crystal  theory  remark  dissociation energy at 0 K [eV]
gas-phase dissociation InEt3⁻ → InEt2⁻ + C2H5  ωB97M-V//ωB97X-D3(BJ)  not checked against measurements  1.52